CCSD(T)//ωB97X-D3(BJ) run on gas-phase dissociative electron attachment e⁻ + GaH2(OEt) → GaH(OEt)⁻ + H (remark: not checked against measurements) finished: thermochemical onset at 0 K = 1.83 eV
PBE0-D3(BJ)//ωB97X-D3(BJ) run on gas-phase dissociative electron attachment e⁻ + TiCl2(NMe2)2 → TiCl(NMe2)2⁻ + Cl (remark: not checked against measurements; a ground state's spin is unsure) finished: thermochemical onset at 0 K = 3.89 eV
ωB97M-V//ωB97X-D3(BJ) run on the gas-phase dissociative electron attachment e⁻ + B2(OH)4 → B(OH)2⁻ + B(OH)2, parent molecule: tetrahydroxydiboron (remark: not checked against measurements) finished: thermochemical onset at 0 K = 3.90 eV
r2SCAN-D4//ωB97X-D3(BJ) run on reaction AsH2I(g) + e⁻ → AsHI⁺(g) + H⁻(g) + e⁻ (remark: not checked against measurements) finished: thermochemical onset at 0 K = 10.73 eV
B2GP-PLYP-D3(BJ)//ωB97X-D3(BJ) run on gas-phase dissociative electron attachment e⁻ + AuCl(PMe3) → Au(PMe3) + Cl⁻ (remark: not checked against measurements) finished: thermochemical onset at 0 K = 1.15 eV
r2SCAN-D4//ωB97X-D3(BJ) run on gas-phase dissociative electron attachment e⁻ + Hf(NMe2)3 → Hf(NMe2)2⁻ + NMe2 (remark: not checked against measurements) finished: thermochemical onset at 0 K = 3.67 eV
CCSD(T)//ωB97X-D3(BJ) run on dissociative electron ionisation of an isolated SiHFClBr molecule giving neutral SiHFBr, Cl⁺ and 2 outgoing electrons (remark: not checked against measurements) finished: thermochemical onset at 0 K = 17.72 eV
r2SCAN-D4//ωB97X-D3(BJ) run on gas-phase dissociative electron attachment e⁻ + AlH2(NHMe) → AlH2⁻ + NHMe (remark: not checked against measurements) finished: thermochemical onset at 0 K = 3.12 eV
CCSD(T)//ωB97X-D3(BJ) run on the gas-phase dissociative electron attachment e⁻ + GeCl2I → GeCl2 + I⁻ (remark: not checked against measurements) finished: thermochemical onset at 0 K = -2.23 eV
PBE0-D3(BJ)//ωB97X-D3(BJ) run on the gas-phase dissociative electron attachment e⁻ + PH2(OEt) → PH(OEt)⁻ + H (remark: not checked against measurements) finished: thermochemical onset at 0 K = 2.43 eV
r2SCAN-D4//ωB97X-D3(BJ) run on the gas-phase dissociative electron attachment e⁻ + InH(OiPr) → InH + OiPr⁻ (remark: not checked against measurements) finished: thermochemical onset at 0 K = 0.31 eV
ωB97M-V//ωB97X-D3(BJ) run on gas-phase dissociative electron attachment e⁻ + AcOMe → CH3CO + OCH3⁻, parent molecule: methyl acetate (remark: not checked against measurements) finished: thermochemical onset at 0 K = 2.75 eV